{"formula": "substrate-free HfO2 film with a thickness of 3 cation layers, cut parallel to the (001) plane of the polar Pca21 crystal", "case": "bulk P ∥ c, clean slab", "xc": "one-shot HSE06 on r2SCAN+rVV10 orbitals and geometries", "remark": "not checked against measurements; includes the effect of the field from its faces' net charge; it may have no barrier to the lower form; only metastable", "excess energy per surface area (mean of both faces, relative to the crystal) [J/m²]": 2.276, "energy relative to the bulk monoclinic (P21/c) phase [meV per cation]": 1312.6}
{"formula": "substrate-free Hf0.5Zr0.5O2 film with a thickness of 6 cation layers, cut parallel to the (001) plane of the polar Pca21 crystal", "case": "1 OH⁻ attached to the positive polar surface and 1 H⁺ to the negative one per 53 Å², 1×2 in-plane supercell, polar c axis, Hf planes alternating with Zr planes", "xc": "LDA on r2SCAN+rVV10 geometries", "remark": "not checked against measurements; includes the effect of the field from its faces' net charge", "excess energy per surface area (mean of both faces, relative to the crystal and free H2O at 0 K) [J/m²]": 1.629, "energy relative to the bulk monoclinic (P21/c) phase and free H2O at 0 K [meV per cation]": 491.9}
{"formula": "substrate-free ZrO2 film with a thickness of 8 cation layers, cut parallel to the (011) plane of the polar Pca21 crystal", "case": "polarization along c, HCl adsorbed on both sides, 3 per side per 38 Å² surface cell", "xc": "r2SCAN on r2SCAN+rVV10 geometries", "remark": "not checked against measurements; includes the effect of the field from its faces' net charge; it may have no barrier to the lower form; only metastable", "excess energy per surface area (mean of both faces, relative to the crystal and free HCl at 0 K) [J/m²]": -0.010, "energy relative to the bulk monoclinic (P21/c) phase and free HCl at 0 K [meV per cation]": 46.9}